{"formula": "GeMoS6Zr", "sg": "P3m1, trigonal", "xc": "r²SCAN+rVV10", "volume per atom [Å³/atom]": 19.9}